## KRhHg3 [Pm-3m]
PBE results
calculated density: 8.19 g cm⁻³
signed distance to the hull of all other phases (positive above): 21 meV per atom
cohesive energy per atom: 1.60 eV atom⁻¹
density of states at the Fermi level: 0.29 per eV per atom

## GaZnRhNi [I-4m2, #119]
r2SCAN results
calculated density: 9.74 g cm⁻³
cohesive energy per atom: 4.09 eV atom⁻¹
density of states at the Fermi level: 0.28 per eV per atom

## Sn3Rb4I12 [R-3, #148]
r2SCAN+rVV10 results
calculated density: 4.46 g cm⁻³
signed distance to the hull of all other phases (positive above): 30 meV per atom
cohesive energy per atom: 2.63 eV atom⁻¹
density of states at the Fermi level: 0.18 per eV per atom

## ZrPO4 [I41/amd, #141]
r2SCAN results
calculated density: 4.50 g cm⁻³
signed distance to the hull of all other phases (positive above): 254 meV per atom
cohesive energy per atom: 6.20 eV atom⁻¹

## Cs2SnAs2O6 [P-3m1]
r2SCAN+rVV10 results
calculated density: 5.34 g cm⁻³
signed distance to the hull of all other phases (positive above): 4 meV per atom
cohesive energy per atom: 4.31 eV atom⁻¹

## V2Cs3Br7 [Cmmm, #65]
r2SCAN+U results
calculated density: 4.12 g cm⁻³
signed distance to the hull of all other phases (positive above): 27 meV per atom

## MgY2Si2 [P4/mbm, #127]
PBE results
calculated density: 3.95 g cm⁻³
signed distance to the hull of all other phases (positive above): -51 meV per atom
cohesive energy per atom: 4.54 eV atom⁻¹
density of states at the Fermi level: 0.33 per eV per atom

## Al8Fe4Sc [I4/mmm, #139]
r2SCAN results
calculated density: 4.37 g cm⁻³
signed distance to the hull of all other phases (positive above): -32 meV per atom
cohesive energy per atom: 4.33 eV atom⁻¹
density of states at the Fermi level: 0.45 per eV per atom